Simulation summary

crystal & space group & case & functional & remark & result \\
\hline
Ir2Sn2SeS & Pc & +2.4% biaxial strain in the (010) plane, other dimensions held & r2SCAN & - & strain energy 21.27 meV per atom; average in-plane stress (tensile positive) 6.814 GPa \\
K2NiF4-type Ca$_{2}$GeO$_{4}$ & - & uniaxially strained by +1% along [110] & r2SCAN & - & strain energy 0.713 meV per atom; uniaxial tensile stress (negative in compression) 2.244 GPa \\
Cl$_{5}$Cs$_{2}$Tl & I4mm & uniaxially strained by +0.75% along [110] & PET-OMat-S (machine-learned potential) & - & strain energy 0.025 meV per atom; uniaxial tensile stress (negative in compression) 0.037 GPa \\
Ta$_{12}$TiW$_{2}$Zr & Fm$\bar{3}$ & uniaxially strained by +2% along [110] & EAM (force field) & - & strain energy 2.834 meV per atom; uniaxial tensile stress (negative in compression) 2.495 GPa \\
C$_{6}$Cl$_{2}$N$_{2}$S$_{4}$ & P2$_{1}$/c & -1.2% (001) biaxial strain & rVV10 & - & strain energy 0.460 meV per atom; average in-plane stress (tensile positive) -0.387 GPa \\
SrCu2GeS4 & P3221 & +1.5% uniaxial strain along [11-20] & r2SCAN & - & strain energy 1.118 meV per atom; uniaxial tensile stress (negative in compression) 1.239 GPa \\
C6H8Cl2N2Pd & P2/c & +2% biaxial strain in the (010) plane & rVV10 & - & strain energy 1.065 meV per atom; average in-plane stress (tensile positive) 0.701 GPa \\
wolframite-type MgO$_{4}$W & - & uniaxially strained by -1% along [010] & SCAN & - & strain energy 0.714 meV per atom; uniaxial tensile stress (negative in compression) -1.918 GPa \\
CdSe & P42/mnm & +4.5% biaxial strain in the (100) plane, other dimensions held & Stillinger-Weber (force field) & - & strain energy 43.04 meV per atom; average in-plane stress (tensile positive) 4.721 GPa \\
Ag2HgSiS4 & Pmn21 & -4.5% biaxial strain in the (001) plane, other dimensions held & MACE-MPA-0 (machine-learned potential) & - & strain energy 34.78 meV per atom; average in-plane stress (tensile positive) -5.870 GPa \\
gamma-MoNi$_{3}$ & - & -2.4% (010) biaxial strain & EAM (force field) & doubtful: it relaxed to a cell whose proportions differ from the given one's by over 8% & strain energy 11.82 meV per atom; average in-plane stress (tensile positive) -6.637 GPa \\
NdAlSi2 & P-3m1 & +0.8% biaxial strain in the (0001) plane & MACE-MPA-0 (machine-learned potential) & - & strain energy 1.141 meV per atom; average in-plane stress (tensile positive) 1.098 GPa \\
Ba2In5Al3 & P-4m2 & +1.5% biaxial strain in the (001) plane & MACE-MPA-0 (machine-learned potential) & - & strain energy 1.917 meV per atom; average in-plane stress (tensile positive) 0.701 GPa \\
C$_{3}$N$_{2}$Ti$_{6}$ & C2/m & -3% (010) biaxial strain & SevenNet-l3i5 (machine-learned potential) & - & strain energy 28.53 meV per atom; average in-plane stress (tensile positive) -14.43 GPa \\
Sc$_{6}$SeTe & Amm2 & +2% (001) biaxial strain & PET-OMAD-S (machine-learned potential) & - & strain energy 6.649 meV per atom; average in-plane stress (tensile positive) 2.406 GPa \\
Co$_{2}$NiPt$_{2}$ & Imm2 & -1.5% (001) biaxial strain & EAM (force field) & - & strain energy 4.711 meV per atom; average in-plane stress (tensile positive) -4.023 GPa \\
Mg$_{2}$O$_{3}$Zn & I4/mmm & ε$_{biax}$ = +1% in the (100) plane, all other strains zero & rigid-ion Morse (force field) & - & strain energy 2.364 meV per atom; average in-plane stress (tensile positive) 3.961 GPa \\
Ba$_{4}$Ge$_{4}$MgSr$_{3}$ & Pm & +1.5% (001) biaxial strain & r2SCAN & - & strain energy 1.967 meV per atom; average in-plane stress (tensile positive) 0.644 GPa \\
ilmenite MgO$_{3}$Ti & - & uniaxially strained by -3% along [0001] & rigid-ion Morse (force field) & - & strain energy 7.268 meV per atom; uniaxial tensile stress (negative in compression) -7.337 GPa \\
Ga2Al3AsSb4 & Cm & +2% uniaxial strain along [010], other dimensions held & PET-OMat-S (machine-learned potential) & - & strain energy 3.174 meV per atom; uniaxial tensile stress (negative in compression) 1.751 GPa \\
AlIn$_{2}$PdRh$_{2}$Zr$_{3}$ & Amm2 & -2% (001) biaxial strain & HSE06 & doubtful & strain energy 9.329 meV per atom \\
F$_{2}$O$_{6}$P$_{2}$Si & P$\bar{3}$ & -0.75% (0001) biaxial strain & MACE-MPA-0+D3(BJ) (machine-learned potential) & - & strain energy 0.536 meV per atom; average in-plane stress (tensile positive) -0.931 GPa \\
pseudobrookite O$_{5}$Sc$_{2}$Ti & - & +0.8% (001) biaxial strain & rigid-ion Morse (force field) & - & strain energy 1.895 meV per atom; average in-plane stress (tensile positive) 2.951 GPa \\
β-MoSi$_{2}$ & - & uniaxially strained by -1% along [11$\bar{2}$0] & PET-MAD-S 1.6 (machine-learned potential) & - & strain energy 1.320 meV per atom; uniaxial tensile stress (negative in compression) -3.256 GPa \\